First-principles data

| crystal | case | functional | remark | isotropic ²⁹Si hyperfine coupling a [MHz] | axial ²⁹Si hyperfine coupling b (A∥ = a + 2b) [MHz] |
|---|---|---|---|---|---|
| diamond cubic elemental silicon | cobalt on a lattice site, charge -1, spin 1, about Cs symmetry, nucleus: Si with 4 Si at 2.34 to 2.36 Å, 5.93 Å from the atom with the most spin | PBEsol on HSE06 geometries | the isotropic part lacks core polarization | -13.5 | -1.47 |